Simulation summary

formula & case & theory & remark & result \\
\hline
2 H added to a Ga vacancy near the interface of a-SiO$_2$ deposited on a-InGaZnO$_4$ & d$_{int}$ = 2.6 Å (in a-InGaZnO$_4$, from interface #1) & HISS & one site in one model; includes a wider rearrangement of the stack; not checked against measurements & passivation energy with respect to molecular H$_2$ for E$_F$ at midgap of amorphous InGaZnO$_4$ (exothermic < 0) -5.31 eV \\
Al_Zn with added H near the a-Al$_2$O$_3$/a-InGaZn$_4$O$_7$ interface & d$_{int}$ = 0.1 Å (in a-InGaZn$_4$O$_7$, from interface #1) & HISS & one site in one model; the passivant doesn't stay bonded at the defect; its depth differs with its charge; not checked against measurements & passivation energy with respect to molecular H$_2$ for E$_F$ at midgap of amorphous InGaZn$_4$O$_7$ (exothermic < 0) -1.66 eV \\
an O vacancy with added 2 H near the interface of amorphous Al2O3 on bixbyite In2O3(001) & 1.9 Å into the amorphous Al2O3 from interface 1 & HSE06 & one site in one model; includes a wider rearrangement of the stack; a lower structure may be missing; the passivant doesn't stay bonded at the defect; not checked against measurements & reaction energy of defect passivation against H$_2$ molecules, with E$_F$ half the band gap below the conduction band edge of bixbyite-structured In$_2$O$_3$ (negative for an exothermic reaction) -2.70 eV \\
As dangling bond (backed by one As, one Ga and one In) with added H near the interface of Al2O3 on As-terminated In0.5Ga0.5As(001) & in In$_{0.5}$Ga$_{0.5}$As, 1.3 Å from the lower As-terminated In$_{0.5}$Ga$_{0.5}$As(001)/Al$_2$O$_3$ interface (no. 2) & HISS & one site in one model; a lower structure may be missing; not checked against measurements & E$_{pass}$ (vs. H$_2$ molecules, E$_F$ at In$_{0.5}$Ga$_{0.5}$As midgap, exothermic if negative) -0.32 eV \\
oxygen vacancy with 2 incorporated hydrogen atoms near the interface of amorphous Al$_2$O$_3$ on amorphous InGaZnO$_4$ & d$_{int}$ = 2.0 Å (in a-Al$_2$O$_3$, from interface #2) & HISS & one site in one model; a lower structure may be missing; the passivant doesn't stay bonded at the defect; includes a wider rearrangement of the stack; an unsure charge correction; its depth differs with its charge; not checked against measurements & passivation energy with respect to molecular H$_2$ for E$_F$ at midgap of amorphous InGaZnO$_4$ (exothermic < 0) -3.29 eV \\
V_O–H complex near the a-HfO$_2$/a-InGa$_3$Zn$_2$O$_8$ interface & d$_{int}$ = 0.1 Å (in a-HfO$_2$, from interface #2) & HSE06 & one site in one model; the defect moves or rebonds away from this site; a lower structure may be missing; the passivant doesn't stay bonded at the defect; a nearby site is lower; a lower state of another sort isn't counted; not checked against measurements & passivation energy with respect to molecular H$_2$ for E$_F$ at midgap of amorphous InGa$_3$Zn$_2$O$_8$ (exothermic < 0) -0.87 eV \\
V_O–H complex near the a-HfO$_2$/a-In$_3$GaZn$_2$O$_8$ interface & d$_{int}$ = 5.1 Å (in a-HfO$_2$, from interface #1) & r²SCAN & one site in one model; the defect moves or rebonds away from this site; a lower structure may be missing; the passivant doesn't stay bonded at the defect; not checked against measurements & passivation energy with respect to molecular H$_2$ for E$_F$ at midgap of amorphous In$_3$GaZn$_2$O$_8$ (exothermic < 0) -0.99 eV \\
threefold-coordinated Si defect (bonded to three Si) to which H is added, near the interface of HfO$_2$ on (001)-oriented Si & at a depth of 0.7 Å in Si, measured from interface 2 between its lower (001) face and HfO$_2$ & HISS & one site in one model; a lower structure may be missing; the same calculation in HSE06 missed its lab check & ΔE$_{pass}$ (molecular H$_2$ reference, E$_F$ at Si midgap, negative if exothermic) -0.84 eV \\
O vacancy with added H near the interface of SiO2 on the polar faces of 4H-SiC & 0.9 Å inside the amorphous SiO$_2$ layer from interface 1, which it forms with the Si face ((0001)) of 4H-SiC & HISS & one site in one model; not checked against measurements & reaction energy of defect passivation against molecular H$_2$, with the Fermi level half the band gap above the 4H-SiC valence band edge (positive if endothermic, negative if exothermic) -0.08 eV \\
oxygen vacancy with 2 incorporated hydrogen atoms near the interface of amorphous Al$_2$O$_3$ on amorphous In$_3$GaZn$_2$O$_8$ & d$_{int}$ = 6.7 Å (in a-In$_3$GaZn$_2$O$_8$, from interface #2) & HSE06 & one site in one model; the defect moves or rebonds away from this site; a lower structure may be missing; the passivant doesn't stay bonded at the defect; an unsure charge correction; not checked against measurements & passivation energy with respect to molecular H$_2$ for E$_F$ at midgap of amorphous In$_3$GaZn$_2$O$_8$ (exothermic < 0) -2.83 eV \\
Si dangling bond (backed by three O) with added H near the interface of SiO2 on Si(001) (model 3) & d$_{int}$ = 3.6 Å (in a-SiO$_2$, from interface #2) & HSE06 & one site in one model; a lower structure may be missing; this method missed its lab check & ΔE$_{pass}$ (molecular H$_2$ reference, E$_F$ at Si midgap, negative if exothermic) -1.97 eV \\
Si_Ga with added H near the a-Al$_2$O$_3$/a-InGa$_3$Zn$_2$O$_8$ interface & d$_{int}$ = 2.0 Å (in a-InGa$_3$Zn$_2$O$_8$, from interface #1) & r²SCAN & one site in one model; the passivant doesn't stay bonded at the defect; its depth differs with its charge; not checked against measurements & passivation energy with respect to molecular H$_2$ for E$_F$ at midgap of amorphous InGa$_3$Zn$_2$O$_8$ (exothermic < 0) -1.30 eV \\
N dangling bond (backed by three Ga) with added H near the interface of SiO2 on GaN(1-100) & within GaN, 0.9 Å from interface no. 2 & HISS & one site in one model; a lower structure may be missing; not checked against measurements & E$_{pass}$ (vs. H$_2$ molecules, E$_F$ at GaN midgap, exothermic if negative) -2.67 eV \\
Hf_Zn with added H near the a-HfO$_2$/a-InGaZn$_4$O$_7$ interface & d$_{int}$ = 2.1 Å (in a-InGaZn$_4$O$_7$, from interface #1) & HISS & one site in one model; not checked against measurements & passivation energy with respect to molecular H$_2$ for E$_F$ at midgap of amorphous InGaZn$_4$O$_7$ (exothermic < 0) -2.10 eV \\
a Ge dangling bond (backed by three O) with added H near the interface of nitrided GeO2 on Ge(001) & 5.1 Å into the amorphous GeO2 from interface 1 & HISS & one site in one model; a lower structure may be missing; not checked against measurements & ΔE$_{pass}$ (molecular H$_2$ reference, E$_F$ at Ge midgap, negative if exothermic) -1.45 eV \\
Si dangling bond (backed by two Si and one O) with added H near the interface of La-doped HfO2/SiO2 on Si(001) & at a depth of 0.4 Å in Si, measured from interface 4 between its lower (001) face and SiO$_2$ & HSE06 & one site in one model; a lower structure may be missing; this method missed its lab check & ΔE$_{pass}$ (molecular H$_2$ reference, E$_F$ at Si midgap, negative if exothermic) -1.39 eV \\
an N dangling bond (backed by two Si) with added H near the interface of Si3N4 on Si(001) & 1.4 Å into the amorphous Si3N4 from interface 2 & HSE06 & one site in one model; a lower structure may be missing; not checked against measurements & ΔE$_{pass}$ (molecular H$_2$ reference, E$_F$ at Si midgap, negative if exothermic) -1.68 eV \\
N dangling bond (backed by two Si) with added H near the interface of SiO2 on Si3N4 & d$_{int}$ = 5.1 Å (in a-Si$_3$N$_4$, from interface #1) & HSE06 & one site in one model; a lower structure may be missing; not checked against measurements & passivation energy with respect to molecular H$_2$ for E$_F$ at midgap of amorphous Si$_3$N$_4$ (exothermic < 0) -1.55 eV \\
O-centered Hf₂O dangling bond near the monolayer WSe$_2$–amorphous HfO$_2$ interface after H addition & d$_{int}$ = 1.0 Å (in a-HfO$_2$, from interface #2) & HISS & one site in one model; a lower structure may be missing; not checked against measurements & passivation reaction energy (negative if exothermic) exchanging atoms with H2 molecules (Fermi level at mid-gap of monolayer WSe2) -0.95 eV \\